| crystal | functional | remark | result |
|---|---|---|---|
| GaAs1−xSbx (x = 0.1875)/AlxGa1−xAs (x = 0.75) interface, coherently strained to (001)-oriented GaAs | HSE06 + SOC | - | conduction band offset E_c(Al0.75Ga0.25As) − E_c(GaAs0.8125Sb0.1875) 0.227 eV; valence band offset E_v(GaAs0.8125Sb0.1875) − E_v(Al0.75Ga0.25As) 0.745 eV; calculated band gap E_g of GaAs0.8125Sb0.1875 0.989 eV; calculated band gap E_g of Al0.75Ga0.25As 1.96 eV |
| MgS1−xSex (x = 0.6875)/CdS1−xTex (x = 0.3125) interface, coherently strained to (001)-oriented InP | HSE06 + SOC | - | conduction band offset E_c(CdS0.6875Te0.3125) − E_c(MgS0.3125Se0.6875) -1.24 eV; valence band offset E_v(MgS0.3125Se0.6875) − E_v(CdS0.6875Te0.3125) -1.27 eV; calculated band gap E_g of MgS0.3125Se0.6875 3.65 eV; calculated band gap E_g of CdS0.6875Te0.3125 1.15 eV |
| InAs/InAs1−xSbx (x = 0.25) interface, coherently strained to (001)-oriented InAs | HSE06 + SOC | - | conduction band offset E_c(InAs0.75Sb0.25) − E_c(InAs) 0.0663 eV; valence band offset E_v(InAs) − E_v(InAs0.75Sb0.25) -0.304 eV; calculated band gap E_g of InAs 0.300 eV; calculated band gap E_g of InAs0.75Sb0.25 0.0625 eV |
| Ge/Si1−xGex (x = 0.21875) interface, coherently strained to (110)-oriented Si0.78125Ge0.21875 | HSE06 + SOC | - | conduction band offset E_c(Si0.78125Ge0.21875) − E_c(Ge) -0.199 eV; valence band offset E_v(Ge) − E_v(Si0.78125Ge0.21875) 0.843 eV; calculated band gap E_g of Ge 0.410 eV; calculated band gap E_g of Si0.78125Ge0.21875 1.05 eV |
| SrHfO3/SrZrxHf1−xO3 (x = 0.75) interface, coherently strained to (001)-oriented Ca0.5Pb0.5HfO3 | a dielectric-dependent hybrid + SOC | this method failed a lab check: barrier for electrons | conduction band offset E_c(SrZr0.75Hf0.25O3) − E_c(SrHfO3) -0.409 eV |
| LaScO3/PbHfO3 interface, coherently strained to (001)-oriented LaScO3 | a dielectric-dependent hybrid + SOC | this method failed a lab check: barrier for electrons | conduction band offset E_c(PbHfO3) − E_c(LaScO3) -1.91 eV |
| ZnO/Cd0.1875Zn0.8125O on In0.3125Ga0.6875N(10−10) | HSE06 + SOC | - | conduction band offset E_c(Cd0.1875Zn0.8125O) − E_c(ZnO) -0.354 eV; calculated band gap E_g of ZnO 2.35 eV; calculated band gap E_g of Cd0.1875Zn0.8125O 1.95 eV |
| β-AlIn0.5Ga0.5O3/β-Al1.25Ga0.75O3 on β-Al0.5Ga1.5O3(001) | a dielectric-dependent hybrid + SOC | - | conduction band offset E_c(β-Al1.25Ga0.75O3) − E_c(β-AlIn0.5Ga0.5O3) 1.01 eV; calculated band gap E_g of β-AlIn0.5Ga0.5O3 5.14 eV; calculated band gap E_g of β-Al1.25Ga0.75O3 6.49 eV |
| BaSnO3/PbHfO3 on BaHf0.5Ti0.5O3(001) | a dielectric-dependent hybrid + SOC | this method failed a lab check: barrier for electrons | conduction band offset E_c(PbHfO3) − E_c(BaSnO3) 1.56 eV |
| In0.75Ga0.25As0.4375P0.5625/AlxGa1−xAs (x = 0.1875) interface, coherently strained to (001)-oriented GaAs | HSE06 + SOC | - | conduction band offset E_c(Al0.1875Ga0.8125As) − E_c(In0.75Ga0.25As0.4375P0.5625) 0.404 eV; valence band offset E_v(In0.75Ga0.25As0.4375P0.5625) − E_v(Al0.1875Ga0.8125As) 0.0489 eV; calculated band gap E_g of In0.75Ga0.25As0.4375P0.5625 1.08 eV; calculated band gap E_g of Al0.1875Ga0.8125As 1.53 eV |
| InxGa1−xAs (x = 0.0625)/In0.4375Al0.4375Ga0.125As interface, coherently strained to (001)-oriented GaAs | HSE06 + SOC | - | conduction band offset E_c(In0.4375Al0.4375Ga0.125As) − E_c(In0.0625Ga0.9375As) 0.137 eV; valence band offset E_v(In0.0625Ga0.9375As) − E_v(In0.4375Al0.4375Ga0.125As) 0.119 eV; calculated band gap E_g of In0.0625Ga0.9375As 1.19 eV; calculated band gap E_g of In0.4375Al0.4375Ga0.125As 1.45 eV |
| In0.4375Ga0.5625As0.0625P0.9375/GaAs1−xSbx (x = 0.3125) interface, coherently strained to (001)-oriented GaAs | HSE06 + SOC | - | conduction band offset E_c(GaAs0.6875Sb0.3125) − E_c(In0.4375Ga0.5625As0.0625P0.9375) -0.0911 eV; valence band offset E_v(In0.4375Ga0.5625As0.0625P0.9375) − E_v(GaAs0.6875Sb0.3125) -0.882 eV; calculated band gap E_g of In0.4375Ga0.5625As0.0625P0.9375 1.88 eV; calculated band gap E_g of GaAs0.6875Sb0.3125 0.909 eV |